Simulation summary

Formula; Space group; Case; Theory; Calculated lowest direct bandgap [eV]
BeZn3Se4; R3m; -; r2SCAN; 2.292
(010) K3LaF6 surface; C2/m; film thickness 6.7 Å; HSE06; 7.176
TlCl2Br; Cm; -; vdW-DF-cx; 1.892
(110) Sc4OsCl4 surface; C2/c; film thickness 15.9 Å; HSE06; 1.464
Ba2Zr3O8; C2/m; -; PBEsol; 4.071
K2TlVSe4; I-42m; -; HSE06; 2.194
(11-20) ordered Ga0.6Al0.4P0.6Sb0.4 surface; R3m; film thickness 4.0 Å; HSE06; 2.512
(001) potassium permanganate surface; Pnma; film thickness 7.4 Å; HISS; 4.147
diphosphorus trisulfide; Pmn21; 2D sheet, 3-layer; rVV10; 2.276
(11-20) CsTiO6I surface; P312; film thickness 7.8 Å; HISS+SOC; 4.698
(100) ordered Rb0.5Li0.5Br surface; Immm; film thickness 8.5 Å; HSE06; 5.082
(001) lutetium niobate surface; C2/m; film thickness 13.5 Å; HSE12; 5.717
SrO4Cl2; Ccce; 2D sheet, layer number N = 1; HSE06+D3; 4.884
Cs2HOCl; -; (010)-cut slab, ~9 Å thick, indexed on the ordered crystal's axes, outermost Cs replaced by Rb; HSE06; 4.655
Ba2MgF6; I4/mmm; (100) surface, 6.0 Å film; HSE12s+SOC; 8.425
(11-20) ordered Ga0.4Al0.6P0.2As0.8 surface; R3m; film thickness 4.0 Å; HISS; 3.053